At the rev-vdW-DF2 level, SiHCl3 adsorbate on a clean RuAl(110) substrate (coverage 1.00 per nm², reacted: split into SiCl2 (on Ru), H (on Ru) and Cl (on Al and Ru), 1 Si-H and 1 Si-Cl bonds opened) (remark: the same calculation in r2SCAN+rVV10 missed its lab check; other products may be lower) shows a reactive adsorption energy relative to the gas-phase molecule (negative = exothermic) of -3.22 eV. At the optB88-vdW//rev-vdW-DF2 level, the reaction N2H4* → NH2NH* + H* on Mo(110) precovered with 10.7 F per nm² (1.12 nm² cell) (remark: the same calculation in rev-vdW-DF2 missed its lab check on clean surfaces' barriers; the layer has a lower arrangement that the search missed; the layer rearranges into a higher form than its reference, and a lower one may exist; any barrier to entering the layer is left out) shows a transition-state energy referenced to the vapor-phase reactant of -1.00 eV. At the PBEsol on HSE06 geometries level, F at the O position (F(O)) in Hf1 O2 (Pca2_1) (charge 0, spin 1/2, on the O site with 3 Hf at a mean 2.10 Å, about C1 symmetry, nucleus: F with 3 Hf at 2.19 to 2.28 Å and 1 O at 2.49 Å, part of the defect, 2.19 Å from the atom with the most spin) (remark: this charge is never the stable one; the electron may be partly the host's own) shows an atomic spin population (Voronoi partitioning) of 0.008 electrons. At the harmonic transition-state theory on RPBE//rev-vdW-DF2 level, the elementary step CH3C(C)CO* + * → CH3CC* + CO* on Ru(0001) shows a log10 of the rate constant of the forward reaction in s⁻¹ at 200 °C of 5.9, a log10 of the rate constant of the forward reaction in s⁻¹ at 300 °C of 7.3, a log10 of the rate constant of the forward reaction in s⁻¹ at 400 °C of 8.3 and a log₁₀(k_−1/s⁻¹), reverse step, per site with θ = 1 for each reacting adsorbate, T = 300 °C of -1.6. At the rev-vdW-DF2 with HSE06 band edges level, P at the Se position (P(Se)) in alpha-GeSe (Pnma) (Δμ_i = 0 for all elements, relative to the elemental phases) (remark: not checked against measurements) shows a formation energy ΔE_f with the Fermi level at the center of the bandgap of 0.85 eV and a most stable charge state with the Fermi level at midgap of -1 e. At the PBE0-D3(BJ) level, the gas-phase reaction Mo(NEtMe)6 → Mo(NHMe)(NEtMe)5 + C2H4 shows a modulus of the imaginary harmonic frequency of the transition structure of 2090 cm^-1, a r‡(C···H), breaking of 1.543 Å, a r‡(N···C), breaking of 1.512 Å and a d_TS(N-H), forming bond of 1.216 Å. According to PBE0-D3(BJ), the gas-phase reaction [GaEt3]2 → 2 GaEt3 (remark: the dimer is a loose pair) has a ΔH_diss(298 K) of 25.8 kJ mol⁻¹ and a molar reaction entropy Δ_rS_m at 298 K and 1 bar of 193 J/(mol K). At the PBE0-D3(BJ) level, the gas-phase reaction Ga(OMe)3 → GaH(OMe)2 + HCHO shows a modulus of the imaginary harmonic frequency of the transition structure of 476 cm^-1, a r‡(C···H), breaking of 1.734 Å, a r‡(Ga···O), breaking of 2.065 Å and a d_TS(Ga-H), forming bond of 1.648 Å. According to r²SCAN, the H_i-O_i defect pair in Cu (Fm-3m) (108-site supercell, pair separation 3.60 Å, 1 common host neighbor, H coordinated by 6 Cu and O by 6 Cu) has an excess relaxation volume of the pair over the two separated defects combined of -0.2 Å3, a greatest distance moved by a host atom of 0.20 Å, a H Bader charge of -0.26 e, a nearest H–Cu separation of 1.67 Å, an O Bader charge of -1.14 e and a nearest O–Cu separation of 1.93 Å. At the HISS level, Se on Si's site in diamond cubic Si (Fd-3m) (net spin 1 μB at charge +1 and 0 μB at charge 0) (remark: from an extrapolated curve; such barriers missed their lab check, and real ones can be far lower) shows a classical electron capture barrier at charge +1 from the configuration coordinate diagram of 0.87 eV. According to ωB97M-V//ωB97X-D3(BJ), the appearance of H⁺ from gaseous HNiPr2 under electron impact (co-products: NiPr2 + 2 e⁻) (parent molecule: diisopropylamine) has a thermochemical onset at 0 K of 17.42 eV. According to r²SCAN, Sn-doped wurtzite Zn0.67Mg0.33O with Sn on 2.08% of cation sites and charge-compensating vacancies on 2.08% of cation sites (no applied stress, one SQS realization with cell contents Zn30Mg16SnO48, uniformly poled (one domain)) (remark: not checked against measurements; linear only in small strains; functionals disagree widely) has an e33 of 1.91 C/m2. At the rev-vdW-DF2 level, SiClCH3* → SiCH3* + Cl* on the Si-terminated C54-TiSi2(111) surface (remark: this method missed its lab check) shows a forward barrier E_a,fwd, referenced to the adsorbed reactant of 0.46 eV. At the r²SCAN-D4//ωB97X-D3(BJ) level, gaseous Ti(vinyl)4 (name: tetravinyltitanium) (remark: not checked against measurements) shows a vertical ionization energy of 8.64 eV, an adiabatic ionisation energy to the rearranged cation of 4.95 eV, a vertical electron affinity (VEA) of 0.59 eV, an adiabatic electron affinity (AEA) of 1.14 eV and a first VDE of the corresponding monoanion of 1.44 eV. At the HSE level, a vacancy of Al in theta-Al2O3 (C2/m) (charge -1, spin 1, on the Al site with 4 O at a mean 1.77 Å, about C2h symmetry, nucleus: Al with 4 O at 1.74 to 1.81 Å, 3.36 Å from the atom with the most spin, mean of 4 alike) shows a ²⁷Al nuclear quadrupole coupling constant (NQCC) of 7.68 MHz, an electric field gradient asymmetry parameter of 0.49 and an atomic spin population (Voronoi partitioning) of 0.000 electrons. At the r²SCAN+rVV10 level, (Al,Ge):ZrO2, tetragonal P42/nmc, 12.5% Al plus 6.25% Ge cation-site substitution with compensating vacancies on 3.12% of O sites (zero pressure, one Zr26Al4Ge2O62 SQS) (remark: this method missed its lab check; the polar phase is strongly distorted; the tetragonal cell is distorted, and is tetragonal only on average) shows a relative energy with respect to the ferroelectric Pca2_1 phase of -112.5 meV per formula unit. At the GGA-PBEsol level, the anatase phase of TiO2 (epitaxial (101) film at +3% misfit strain, C2/m symmetry, axes referred to the undistorted anatase cell) (remark: not checked against measurements) shows a cell length a of 3.694 Å, a unit-cell edge length b of 3.883 Å, a lattice constant c of 9.786 Å, a unit-cell volume per formula unit (V/Z) of 35.07 Å3 and a largest cell-angle deviation Δθ_max from 90° of 2.0 °. At the HSE level, C in an interstitial position (C(i)) in monoclinic ZrO2 (P2_1/c) (charge -1, spin 1/2, about C1 symmetry, nucleus: C with 1 O at 1.40 Å and 3 Zr at 2.19 to 2.47 Å, part of the defect and with the most spin) (remark: this charge is never the stable one) shows a carbon-13 contact hyperfine coupling of 34.4 MHz, a ¹³C anisotropic hyperfine parameter b (A∥ = a + 2b) of 53.1 MHz, an atomic spin population (Voronoi partitioning) of 0.566 electrons, a PAW-sphere s spin population of the atom of 0.014 electrons and an integrated p spin density inside the atomic PAW sphere of 0.283 electrons. At the PBE0-D3(BJ)//ωB97X-D3(BJ) level, the gas-phase dissociation GaPhCl2 → GaCl2 + Ph (remark: not checked against measurements) shows a BDE(0 K) of 3.55 eV. At the harmonic transition-state theory on optB88-vdW//rev-vdW-DF2 level, the reaction Sc(CH3NC(CH3)NCH2)(Me-amd)* → Sc(Me-amd)* + CH3NC(CH3)NCH2* on Sc/Si-terminated ScSi(010) (axes c < a < b) (Me-amd: N,N'-dimethylacetamidinate) (remark: the same calculation in rev-vdW-DF2 missed its lab check on barriers; the program warned about an electronic state) shows a log10 of the rate constant of the forward reaction in s⁻¹ at 200 °C of -9.4, a log10 of the rate constant of the forward reaction in s⁻¹ at 300 °C of -5.6, a log10 of the rate constant of the forward reaction in s⁻¹ at 400 °C of -2.9 and a log₁₀(k_−1/s⁻¹), reverse step, per site with θ = 1 for each reacting adsorbate, T = 300 °C of 8.9. At the ωB97M-V/SMD//B3LYP-D4 with 12 explicit outer waters and a learned potential's vibrations level, the aqueous conversion of [Ti(HCO3)(OH)3(H2O)2] (octahedral, singlet, ligand bound by 1 O, protonated at O) to [Ti(CO3)(OH)2(H2O)2] (octahedral, singlet, ligand bound by 2 O) (balanced by liquid water; ligand, in any protonation state: carbonate) (remark: not checked against measurements; unsure by about 10 kJ/mol) shows a Gibbs energy change under standard-state conditions at 25 °C of 9.0 kJ mol⁻¹. At the harmonic transition-state theory on r²SCAN+rVV10//rev-vdW-DF2 level, CH3NH* → CH3N* + H* on the Ni/Si-terminated NiSi(010) surface (lattice parameters b < a < c) (remark: the same calculation in rev-vdW-DF2 missed its lab check on barriers) shows a log10 of the rate constant of the forward reaction in s⁻¹ at 200 °C of 3.4, a log10 of the rate constant of the forward reaction in s⁻¹ at 300 °C of 5.2, a log10 of the rate constant of the forward reaction in s⁻¹ at 400 °C of 6.4 and a log₁₀(k_−1/s⁻¹), reverse step, per site with θ = 1 for each reacting adsorbate, T = 300 °C of 0.8. At the r²SCAN+rVV10 level, wurtzite AlN co-doped with Mg (16.7% of cation sites) and Sn (16.7% of cation sites) (no applied stress, one SQS realization with cell contents Al32Mg8Sn8N48, uniformly poled (one domain)) (remark: not checked against measurements) shows an e33 of 1.55 C/m2, an e31 of -0.64 C/m2, an e15 of -0.37 C/m2 and an e31,f of -1.14 C/m2. At the scalar-relativistic r²SCAN level, a free pair of neutral neon and potassium atoms (lowest electronic state found, unrestricted calculation) shows a net number of unpaired electrons at 0.125 Å of 1, a net number of unpaired electrons at 0.15 Å of 1, a net number of unpaired electrons at 0.2 Å of 1, a net number of unpaired electrons at 0.25 Å of 1, a net number of unpaired electrons at 0.3 Å of 1 and a net number of unpaired electrons at 0.35 Å of 1. According to r²SCAN+rVV10 on rescaled r²SCAN geometries, Cl trapped at a vacancy of Al in Ni3Al (Pm-3m) (remark: not checked against measurements; run without spin, though r2SCAN would give the crystal moments; the small cell strains the interstitial, raising its energy) has a log₁₀ c_v for 50% Cl trapping at 100 °C (c_v in vacancies per host atom) of -54.8, a log₁₀ c_v for 50% Cl trapping at 400 °C (c_v in vacancies per host atom) of -31.0 and a log₁₀ c_v for 50% Cl trapping at 800 °C (c_v in vacancies per host atom) of -20.0. According to r²SCAN-D4//ωB97X-D3(BJ), the gas-phase bond fission of NbFCl4 yielding NbFCl3 + Cl (remark: not checked against measurements) has a BDE(0 K) of 3.32 eV. According to scalar-relativistic LDA, an isolated pair of neutral Ne and Ta atoms (lowest electronic state found, spin-unrestricted) (remark: unlike r2SCAN's) has a net number of unpaired electrons at 1.3 Å of 1. According to transition-state theory on r²SCAN+rVV10, tricarbonyl(cycloheptatriene)molybdenum adsorbed on a full inhibitor layer of 3-hexyne (bound by hexyne → C6H9* + ½ H2; 3.4 per nm²) on bare W(110) slab (lateral cell area: 1.48 nm²) (remark: not checked against measurements; with estimated vibrations) has an activation energy for molecular desorption from the Arrhenius equation at 250 °C of 0.51 eV, a log10(A_des / s⁻¹) for molecular desorption at 250 °C of 17.9, a log10 of the rate constant for non-dissociative desorption in s⁻¹ at 150 °C of 11.8 and a log10 of the rate constant for non-dissociative desorption in s⁻¹ at 250 °C of 13.0. According to r²SCAN, an extra Cu atom in fluorosilicate glass (SiOF) with 7% F (charge 0, mean over cells) (remark: the glass is a bond-switching model) has a Bader charge of copper (Cu) at the saddle point of the diffusion hop of 0.16 e, a transition-state total magnetic moment for migration of 1 μB, a nearest-neighbor distance of Cu at the transition state of migration of 2.44 Å and a host strain energy at the saddle point of the hop of 0.19 eV. According to PBEsol on rescaled r²SCAN geometries, a free-standing (111) slab, 4.01 nm thick, of Al3 Sc1 (Pm-3m) (conduction along [1-21] at 300 K, 17 atomic planes thick) (remark: not checked against measurements) has a width-normalised ballistic conductance for a chemical potential shift of -0.2 eV of 21.8 G₀/nm, a width-normalised ballistic conductance for a chemical potential shift of -0.1 eV of 21.0 G₀/nm, a width-normalised ballistic conductance for a chemical potential shift of +0.1 eV of 19.3 G₀/nm and a width-normalised ballistic conductance for a chemical potential shift of +0.2 eV of 19.2 G₀/nm. According to PBE0-D3(BJ), the gas-phase reaction Bi(NMe2)3 + H2O → Bi(NMe2)2(OH) + HNMe2 (remark: not checked against measurements; the barrier from the reactants' complex may be much higher) has a single-step enthalpy barrier at 298 K from separated reactants of -7.1 kJ mol⁻¹ and a ΔS_act at 298 K, 1 bar (one step, reactants at infinite separation) of -147 J/(mol K). At the r²SCAN+rVV10 level, the reaction O-H* + O-SiH2Cl* → (O)2SiH2* + HCl (later ligand exchange; following O-H* + SiH2Cl2 → O-SiH2Cl* + HCl; the grafted Si is bonded to one O of the surface) on non-crystalline InGaZnO4 with 6.9 surface OH per nm² (1.16 nm² slab cell) (remark: this method missed its lab check on barriers; may be largely strain; one patch of a glass that a learned potential made) shows an activation barrier of 0.63 eV, a barrier for the back reaction out of an intermediate of 0.80 eV and an overall reaction barrier, maximum energy rise from any state to a subsequent state, including product desorption of 0.67 eV.